| compound | symmetry | system | method | remark | result |
|---|---|---|---|---|---|
| intermetallic Ba6MgHg | No. 139 | - | vdW-DF-C09 | - | D(E) averaged from about 0.2 eV below to about 0.2 eV above EF 1.246 states/eV per atom; C11 28.84 GPa; C12 17.26 GPa; C13 20.03 GPa; C33 16.53 GPa; C44 15.80 GPa |
| intermetallic MnCo2Zn3 | No. 65 | ε_biax = -0.5% in the (001) plane | DFT-r2SCAN | - | D(E) averaged from about 0.2 eV below to about 0.2 eV above EF 0.482 states/eV per atom; spin polarisation of the electronic states near the Fermi level -49.41 %; largest local magnetic moment (spin contribution) 3.450 μB |
| ε-ditungsten carbide | - | - | AM05 | - | D(E) averaged from about 0.2 eV below to about 0.2 eV above EF 0.559 states/eV per atom |
| ScTaP2 (scandium tantalum phosphide) | No. 123 | - | AM05 | - | D(E) averaged from about 0.2 eV below to about 0.2 eV above EF 0.490 states/eV per atom; average electron speed at the Fermi level 6.783 10⁵ m/s |
| LaPdGeN | P4/nmm | - | optB88-vdW | - | D(E) averaged from about 0.2 eV below to about 0.2 eV above EF 0.421 states/eV per atom |
| Ag7Cu | Fm-3m | - | SG4 | - | D(E) averaged from about 0.2 eV below to about 0.2 eV above EF 0.287 states/eV per atom; Hill-averaged shear modulus GH 42.67 GPa; Young's modulus (Voigt–Reuss–Hill average) 114.5 GPa; C11 151.0 GPa; C12 105.5 GPa; C44 64.91 GPa |
| Y2CuGe6 (yttrium copper germanide) | No. 38 | - | DFT-r2SCAN | - | D(E) averaged from about 0.2 eV below to about 0.2 eV above EF 0.212 states/eV per atom |
| CsCl-type plutonium monosulfide | - | - | DFT (LDA) | - | D(E) averaged from about 0.2 eV below to about 0.2 eV above EF 2.170 states/eV per atom; average electron speed at the Fermi level 1.198 10⁵ m/s; spin polarisation of the electronic states near the Fermi level 85.69 %; largest local magnetic moment (spin contribution) 5.437 μB |
| Sc2ZrPd | P4/mmm | +1% biaxial strain in the (001) plane, other dimensions held | DFT-r2SCAN | - | D(E) averaged from about 0.2 eV below to about 0.2 eV above EF 1.076 states/eV per atom; average electron speed at the Fermi level 3.061 10⁵ m/s; ΔE vs. the undeformed cell 2.589 meV/atom; half-trace of the in-plane stress tensor (compression negative) 2.060 GPa |
| SrRh4P3 (strontium rhodium phosphide) | No. 123 | - | optB88-vdW | - | D(E) averaged from about 0.2 eV below to about 0.2 eV above EF 0.354 states/eV per atom |
| intermetallic CuIn8 | No. 139 | under 2 GPa | WC | - | D(E) averaged from about 0.2 eV below to about 0.2 eV above EF 0.419 states/eV per atom |
| intermetallic MnPtZn2 | No. 139 | under 3 GPa | r²SCAN+rVV10 | - | D(E) averaged from about 0.2 eV below to about 0.2 eV above EF 0.268 states/eV per atom; average electron speed at the Fermi level 7.851 10⁵ m/s; spin polarisation of the electronic states near the Fermi level -6.30 %; largest local magnetic moment (spin contribution) 3.860 μB |
| LaIr2AsSi | No. 107 | - | rMS-RPBEl | - | D(E) averaged from about 0.2 eV below to about 0.2 eV above EF 0.355 states/eV per atom |
| Ni2RuTaO6 | R3 | - | OFR2 | - | D(E) averaged from about 0.2 eV below to about 0.2 eV above EF 0.546 states/eV per atom; spin polarisation of the electronic states near the Fermi level -98.73 %; largest local magnetic moment (spin contribution) 1.496 μB |
| SrCu3O4 | Cmmm | - | WC | - | D(E) averaged from about 0.2 eV below to about 0.2 eV above EF 0.384 states/eV per atom; largest local magnetic moment (spin contribution) 0.025 μB |
| intermetallic V2RhPd | No. 123 | - | SCAN | - | D(E) averaged from about 0.2 eV below to about 0.2 eV above EF 0.884 states/eV per atom; average electron speed at the Fermi level 3.902 10⁵ m/s |
| Al5Sb4As | No. 166 | - | DFT-PBEsol | - | D(E) averaged from about 0.2 eV below to about 0.2 eV above EF 0.439 states/eV per atom |
| In2Hf3N4 (indium hafnium nitride) | No. 164 | - | DFT-r2SCAN | - | D(E) averaged from about 0.2 eV below to about 0.2 eV above EF 0.189 states/eV per atom |
| Nb7Cu | I4/mmm | - | DFT (LDA) | - | D(E) averaged from about 0.2 eV below to about 0.2 eV above EF 1.062 states/eV per atom |
| MgHg2Te3 (magnesium mercury telluride) | No. 164 | - | DFT-HSE06 | - | D(E) averaged from about 0.2 eV below to about 0.2 eV above EF 0.435 states/eV per atom |
| Sb2CuTe4 | No. 156 | - | DFT (LDA) | - | D(E) averaged from about 0.2 eV below to about 0.2 eV above EF 0.468 states/eV per atom |
| MnPt2Al | Cmmm | +2% biaxial strain in the (010) plane | WC | not the ground state | D(E) averaged from about 0.2 eV below to about 0.2 eV above EF 0.442 states/eV per atom; average electron speed at the Fermi level 4.851 10⁵ m/s; spin polarisation of the electronic states near the Fermi level -4.67 %; largest local magnetic moment (spin contribution) 3.753 μB |
| YNi4Ga2Al | R-3m | - | DFT-HSE06 | - | D(E) averaged from about 0.2 eV below to about 0.2 eV above EF 0.307 states/eV per atom |
| NbCo | R-3m | - | PBEsol+SOC | - | D(E) averaged from about 0.2 eV below to about 0.2 eV above EF 1.386 states/eV per atom; largest local magnetic moment (spin contribution) 0.993 μB; magnitude of the largest atomic orbital magnetic moment 0.081 μB |
| intermetallic Ir5CuAl4 | No. 123 | ε_biax = -1% in the (001) plane | rMS-RPBEl | - | D(E) averaged from about 0.2 eV below to about 0.2 eV above EF 0.286 states/eV per atom |
| V2WSiGe5 | P1 | -2.4% uniaxial strain along [010] | DFT-HSE06 | - | D(E) averaged from about 0.2 eV below to about 0.2 eV above EF 0.266 states/eV per atom; ΔE vs. the undeformed cell 8.358 meV/atom; longitudinal stress in uniaxial tension (+) or compression (−) -7.915 GPa |
| PtSiCSn | No. 25 | - | mBEEF | - | D(E) averaged from about 0.2 eV below to about 0.2 eV above EF 0.307 states/eV per atom |
| Ba2Mn3O5 (barium manganese oxide) | No. 71 | - | DFT-PBEsol | - | D(E) averaged from about 0.2 eV below to about 0.2 eV above EF 0.244 states/eV per atom; spin polarisation of the electronic states near the Fermi level 2.28 %; largest local magnetic moment (spin contribution) 4.189 μB |
| Sn2S3Te | No. 156 | - | LDA (VWN) | - | D(E) averaged from about 0.2 eV below to about 0.2 eV above EF 0.265 states/eV per atom |
| intermetallic Mg2RhIn | No. 63 | shear strain of +1.2% between the [001] and [010] directions | DFT-r2SCAN | - | D(E) averaged from about 0.2 eV below to about 0.2 eV above EF 0.406 states/eV per atom; ΔE vs. the undeformed cell 0.356 meV/atom; shearing stress 0.509 GPa |
| NbPt2Se4STe | No. 8 | - | DFT-HSE06 | - | D(E) averaged from about 0.2 eV below to about 0.2 eV above EF 0.150 states/eV per atom |
| SnPbAs2 (tin lead arsenide) | No. 160 | - | r²SCAN+rVV10 | - | D(E) averaged from about 0.2 eV below to about 0.2 eV above EF 0.418 states/eV per atom; average electron speed at the Fermi level 7.876 10⁵ m/s |